transition-state theory on optB88-vdW//r2SCAN+rVV10 predicts that CF3C2H4SH adsorbed on methylated amorphous SiO2 with 2.8 Si-CH3/nm² and 1.4 OH/nm² (model of SiOCH) (lateral cell area 1.45 nm², under 10 Pa of gas) (remark: not checked against measurements; one patch of a glass that a learned potential made; the slab may have a lower form) has a log10 of the equilibrium fractional coverage by the intact molecule, ignoring reactions (250 °C) of -5.4.
transition-state theory on HSE06-D3(BJ)//r2SCAN+rVV10 predicts that tetrakis(dimethylamido)hafnium adsorbed on amorphous Si3N4 with 4.3 F and 4.3 NH per nm² (1.16 nm² cell, gas at 10 Pa) (remark: not checked against measurements; one patch of a glass that a learned potential made; the slab has a lower form) has a log10 of the equilibrium fractional coverage by the intact molecule, ignoring reactions (250 °C) of -4.8.